DFT results

Task: estimate the r²SCAN+rVV10 result for a single Al adatom on Cu(110) with both in-plane lattice constants reduced by 3% (remark: the adatom is metastable, as it's lower once it enters or rearranges the surface).
Answer: nearest-neighbor Cu distance at the lowest-energy site 2.46 Å, vertical distance above the outermost atom of the clean surface, at the minimum-energy site 1.21 Å, atoms-in-molecules (AIM) charge at the lowest-energy site 1.07 e and absolute Hirshfeld spin moment of the adatom at its most stable site 0.00 μB